crystal, space group, system, functional, remark, result
cubic CaF₂, -, V_Ca–Na_Ca center, HSE, Na_Ca–v_Ca(-3) may not be converged, trap level Et − Ev (2-/3-) 2.74 eV; trap depth Ec − Et (2-/3-) 6.71 eV
Mg3 Nb2 O8, Cmce, Oᵢ, r2SCAN with HSE06 band edges, -, trap level Et − Ev (2+/+) 0.86 eV; trap depth Ec − Et (2+/+) 5.25 eV; trap level Et − Ev (+/0) 2.29 eV; trap depth Ec − Et (+/0) 3.82 eV; trap level Et − Ev (0/-) 3.03 eV; trap depth Ec − Et (0/-) 3.08 eV
B1 Ge1 Li1 O4, I4̄, V_O, HSE, further charges may be stable, trap level Et − Ev (2+/+) 2.74 eV; trap depth Ec − Et (2+/+) 4.05 eV; trap level Et − Ev (+/0) 2.86 eV; trap depth Ec − Et (+/0) 3.93 eV
Fr2 O12 W3 Zr1, C2, "V_O, on the 4c site with fractional coordinates (0.13, 0.69, 0.69)", DD-RSH-CAM, further charges may be stable, trap level Et − Ev (2+/+) 4.36 eV; trap depth Ec − Et (2+/+) 1.29 eV; trap level Et − Ev (+/0) 4.92 eV; trap depth Ec − Et (+/0) 0.73 eV
AsO2, Pnma, interstitial H, r2SCAN+rVV10 with HSE06 band edges, -, trap level Et − Ev (+/-) 2.96 eV; trap depth Ec − Et (+/-) 2.57 eV
wurtzite AlN, -, O_N, PBE0, -, trap level Et − Ev (+/-) 5.52 eV
Cd1 Hg1 Mg2 S4, I4̄2m, Al_Mg, r2SCAN with HSE06 band edges, -, trap level Et − Ev (+/0) 2.55 eV; trap depth Ec − Et (+/0) 0.04 eV
rutile SnO₂, P4₂/mnm, Sb_Sn–Nb_Sn center, PBE0, -, trap level Et − Ev (2+/+) 3.16 eV
Cu2ZnGeTe3S, Cm, Al on Zn's site, HSE, -, trap level Et − Ev (+/0) 0.46 eV; trap depth Ec − Et (+/0) 0.02 eV
cubic diamond (C), -, Ag_C, DD-RSH-CAM, -, trap level Et − Ev (2+/+) 0.60 eV; trap depth Ec − Et (2+/+) 4.97 eV; trap level Et − Ev (-/2-) 4.63 eV; trap depth Ec − Et (-/2-) 0.94 eV
Au1 P1 S4, P1̄, "V_S, 2i position, fractional coordinates 0.19, 0.77, 0.48", r2SCAN+rVV10 with HSE06 band edges, "From another starting structure this defect rearranged the whole cell, so a lower form exists, its energies are upper limits, and its levels may be wrong", trap level Et − Ev (0/-) 1.79 eV; trap depth Ec − Et (0/-) 0.07 eV
MoSeS, P-3m1, Re on Mo's site, r2SCAN+rVV10 with HSE06 band edges, -, trap level Et − Ev (+/0) 0.87 eV; trap depth Ec − Et (+/0) 0.39 eV
weberite-type Y₃TaO₇, C222₁, "V_O, on the 8c site with fractional coordinates (0.18, 0.37, 0.54)", r2SCAN with HSE06 band edges, further charges may be stable, trap level Et − Ev (2+/-) 3.96 eV; trap depth Ec − Et (2+/-) 1.18 eV; trap level Et − Ev (-/2-) 4.49 eV; trap depth Ec − Et (-/2-) 0.65 eV
CuGa2AsS2, I-4m2, S on As's site, HSE, -, trap level Et − Ev (+/0) 1.15 eV; trap depth Ec − Et (+/0) 0.02 eV
Er2 Hf1 S5, Pnma, "F_S, Wyckoff 8d, x = 0.1, y = 0.04, z = 0.66", HSE, 4f levels left out, trap level Et − Ev (+/0) 2.05 eV; trap depth Ec − Et (+/0) 0.03 eV
beta-Ga₂O₃, C2/m, Hᵢ–S_O center, PBE0, S_O–H_i(+5) may not be converged; the host may rearrange around S_O–H_i(+5), trap level Et − Ev (5+/3+) 1.33 eV
Br1 O1 Pr1, P4/nmm, V_Pr, r2SCAN+rVV10 with HSE06 band edges, 4f levels left out, trap level Et − Ev (2-/3-) 1.84 eV; trap depth Ec − Et (2-/3-) 3.69 eV
beta-Si₃N₄, -, P_Si–Ge_Si center, HSE, Ge_Si–P_Si(-3) has rearranged away from the named sites; some electrons of Ge_Si–P_Si(-3) may be the host's own; Ge_Si–P_Si(-5) has rearranged away from the named sites; some electrons of Ge_Si–P_Si(-5) may be the host's own; Ge_Si–P_Si(-5) may not be converged, trap level Et − Ev (3-/5-) 5.58 eV; trap depth Ec − Et (3-/5-) 0.20 eV
hafnon (HfSiO₄), -, Hᵢ–Al_Si center, PBE0, -, trap level Et − Ev (+/0) 0.64 eV; trap level Et − Ev (0/2-) 5.68 eV
Ag2ZnSiS4, Pc, P on Si's site, HSE, further charges may be stable, trap level Et − Ev (+/-) 2.29 eV; trap depth Ec − Et (+/-) 0.66 eV
Ca2 Ge1 N4 Si1, I4̄, C_N, DD-RSH-CAM, -, trap level Et − Ev (3+/2+) 1.47 eV; trap depth Ec − Et (3+/2+) 4.08 eV; trap level Et − Ev (0/-) 2.32 eV; trap depth Ec − Et (0/-) 3.24 eV
NaBr·2H₂O, P2₁/c, Gd_Na, r2SCAN+rVV10 with HSE06 band edges, further charges may be stable; 4f levels left out, trap level Et − Ev (+/0) 5.14 eV; trap depth Ec − Et (+/0) 0.60 eV
Sr2YSbO6, P21/c, "O vacancy, site 4e at 0.19 0.02 0.27", DD-RSH-CAM, further charges may be stable, trap level Et − Ev (2+/+) 3.97 eV; trap depth Ec − Et (2+/+) 3.35 eV; trap level Et − Ev (+/0) 4.05 eV; trap depth Ec − Et (+/0) 3.28 eV
low quartz (SiO₂), -, Oᵢ–As_Si center, HSE, -, trap level Et − Ev (+/0) 2.27 eV; trap depth Ec − Et (+/0) 5.51 eV; trap level Et − Ev (0/-) 2.86 eV; trap depth Ec − Et (0/-) 4.92 eV